At the PBEsol+D3(BJ) level, trigonal InAl₂N₃ in P3m1 (uniaxial strain ε = -1.5% along [0001]) shows a strain energy of 2.863 meV per atom and a uniaxial stress σ (positive in tension) of -5.061 GPa.
At the OFR2 level, rhombohedral Mg₂Cd₃S₃Se₂ in R3m (+1.5% equibiaxial strain in (0001)) shows a strain energy of 2.464 meV per atom and a mean in-plane normal stress in the tension-positive convention of 1.354 GPa.
According to PET-MAD-S 1.6 (machine-learned potential), Mg4LaY in F-43m (-4.5% biaxial strain in the (110) plane) has a strain energy of 28.19 meV per atom and a mean in-plane normal stress in the tension-positive convention of -3.812 GPa.
At the DFT (PBEsol) level, monoclinic CaGe₄O₉ in C2 (-0.5% equibiaxial strain in (010)) shows a strain energy of 0.396 meV per atom and a mean in-plane normal stress in the tension-positive convention of -1.049 GPa.
According to SCAN+rVV10, monoclinic Ga2S3 in Cc (-1.2% biaxial strain in the (001) plane) (remark: doubtful: the cell isn't fully relaxed) has a strain energy of 2.038 meV per atom and a mean in-plane normal stress in the tension-positive convention of -0.907 GPa.
At the r2SCAN meta-GGA level, tetragonal ZnSnP₂ (zinc tin diphosphide) in P4̄m2 ((001) biaxial strain, ε∥ = +2%, ε⊥ = 0) shows a strain energy of 9.074 meV per atom and a mean in-plane normal stress in the tension-positive convention of 3.174 GPa.
According to DFT (PBEsol), monoclinic Ge₃Si₆C in Cm (uniaxial strain ε = -1.5% along [001]) has a strain energy of 2.537 meV per atom and a uniaxial stress σ (positive in tension) of -2.896 GPa.
According to MACE-MPA-0 (machine-learned potential), β-magnesium pyrovanadate (uniaxial strain ε = +1.6% along [100]) has a strain energy of 1.031 meV per atom and a uniaxial stress σ (positive in tension) of 1.643 GPa.
At the r2SCAN meta-GGA level, trigonal SiC (carborundum) in P3m1 (-1.5% equibiaxial strain in (112̄0)) shows a strain energy of 8.620 meV per atom and a mean in-plane normal stress in the tension-positive convention of -9.090 GPa.
According to SevenNet-0 (machine-learned potential), monoclinic Ta₅Pt in C2/m (+0.75% equibiaxial strain in (100)) has a strain energy of 0.754 meV per atom and a mean in-plane normal stress in the tension-positive convention of 0.912 GPa.
According to PET-OMat-S (machine-learned potential), cubic Ba₂InPO₆ in Fm3̄m ((001) biaxial strain, ε∥ = +2.25%, ε⊥ = 0) has a strain energy of 11.85 meV per atom and a mean in-plane normal stress in the tension-positive convention of 5.852 GPa.
According to DFT (PBEsol), rhombohedral ScIn₂AlN₄ in R3m ((0001) biaxial strain, ε∥ = +2%, ε⊥ = 0) has a strain energy of 12.99 meV per atom and a mean in-plane normal stress in the tension-positive convention of 9.321 GPa.
At the PET-OMAD-S (machine-learned potential) level, InGaAlN3 in P3m1 (+2% uniaxial strain along [0001], other dimensions held) shows a strain energy of 5.199 meV per atom and a uniaxial stress σ (positive in tension) of 6.678 GPa.
According to MEAM (force field), Cu3Au-type VPt₃ (uniaxial strain ε = -1% along [111]) has a strain energy of 1.289 meV per atom and a uniaxial stress σ (positive in tension) of -2.992 GPa.
At the MACE-MPA-0 (machine-learned potential) level, monoclinic GaScIn₂N₄ in Cm (+2% equibiaxial strain in (100)) shows a strain energy of 10.23 meV per atom and a mean in-plane normal stress in the tension-positive convention of 6.646 GPa.
According to DFT-LDA, tetragonal B₂AsN in P4̄m2 ((001) biaxial strain, ε∥ = +1.5%, ε⊥ = 0) has a strain energy of 6.271 meV per atom and a mean in-plane normal stress in the tension-positive convention of 7.319 GPa.